DFT results

Ge(100)-(2×1), with one I on each dimer atom, etch step (*Ge)2(*GeI)GeI + F2(g) → (*Ge)2GeIF + *GeIF (F2 breaking the Ge-Ge dimer bond), 1.28 nm² cell; HSE06-D3(BJ)//r²SCAN+rVV10 (remark: its k-points omit Γ, so the gap may be too wide); computed gap of the thin slab with its surface states (before the step) 1.51 eV; highest occupied level of the slab (before the step, relative to vacuum) -5.80 eV; lowest unoccupied level of the slab (before the step, relative to vacuum) -4.29 eV; computed gap of the thin slab with its surface states (after the step, with any gaseous product gone) 1.41 eV; highest occupied level of the slab (after the step, with any gaseous product gone, relative to vacuum) -5.76 eV; lowest unoccupied level of the slab (after the step, with any gaseous product gone, relative to vacuum) -4.35 eV